Calculated properties

formula & case & method & remark & change in transition-state energy from the clean surface, with both energies relative to the gas [eV] \\
\hline
reaction Ru(CH3)Cp(CO)2* → Ru(cyclo[CCHCHCHCH])(CH3)(CO)2* + H* on Ru(0001) precovered with 10.1 O per nm² & 1.59 nm² cell & optB88-vdW//rev-vdW-DF2 & the same calculation in rev-vdW-DF2 missed its lab check on clean surfaces' barriers; it binds differently on the clean surface & 2.34 \\
elementary step CH3CH2I* → CH3CHI* + H* on CH2CHCH2-covered Rh(111) with 3.0 preadsorbed CH2CHCH2 per nm² & 1.01 nm² cell & rev-vdW-DF2 & this method missed its lab check on clean surfaces' barriers; the barrier may be too high, as the path starts above the reactants' lowest state; the clean surface's value is doubtful & 0.99 \\